| Crystal | Space group | Method | Result |
|---|---|---|---|
| AuFr5H4 | Immm | r²SCAN+rVV10 | Au 5d orbital occupancy per atom 9.9; centroid of the occupied Au 5d PDOS (E_VBM = 0) -2.57 eV; H 1s orbital occupancy per atom 1.6; centroid of the occupied H 1s PDOS (E_VBM = 0) -0.67 eV |
| C16H11OCl | P1 | r²SCAN+rVV10 | abs(CQ) for Cl 67.9 MHz; highest nuclear quadrupole resonance frequency of chlorine 34.0 MHz |
| AuNdAs2 | Pnma | r2SCAN meta-GGA | unscreened Drude plasma energy 2.31 eV; smallest eigenvalue of the unscreened plasma frequency tensor 1.03 eV; lowest plasmon energy 14.46 eV; αs (opaque sample) 51 %; daylight transmission at 10 nm thickness 20 %; width of the hyperbolic region 0.05 eV |
| SnCe2K2Se6 | C2/m | r²SCAN+SOC | spin-orbit-induced spin splitting in the valence band 0.00 meV; valence-band linear Rashba/Dresselhaus spin-splitting coefficient 0.00 eV Å; spin splitting ΔCB 0.00 meV; CB spin-splitting coefficient α 0.00 eV Å |
| ordered Ta2.2Nb0.8B4 | Immm | r2SCAN meta-GGA | DOS(EF) (with SOC) 0.25 per eV per atom; SOC-corrected cohesive energy 7.47 eV per atom |
| SnAg3Y2S6 | C2/m | r2SCAN meta-GGA | density of states at the Fermi energy 0.17 per eV per atom |
| CaRa4Se5 | R-3m | r²SCAN+rVV10 | average Bader charge of Ra 1.46 e; average Bader charge of Ca 1.53 e; average Bader charge of Se -1.48 e |
| GaZn2Ag2Mg4 | P-1 | r2SCAN meta-GGA | shortest Zn–Zn distance 2.50 angstrom; minimum zinc–gallium bond distance d_min 2.72 angstrom; minimum magnesium–gallium bond distance d_min 2.75 angstrom; minimum magnesium–silver bond distance d_min 2.81 angstrom |